r2SCAN+rVV10 run on initially bare diamond(100), with symmetric dimers (2×1), after adsorbing 4.0 H per nm², 1.01 nm² cell (remark: from a provisional projection; r2SCAN+rVV10's magnetism here may be an artefact) finished: average ICOHP of the H-C bonds for added H coordinated to 1 C = -8.33 eV, avg. H-C bond order from ICOBI, added H on 1 C = 0.91